First-principles data

When CeCrF5 in C2/c is calculated with HSE06, the calculated E$_{gap}$ is 3.77 eV.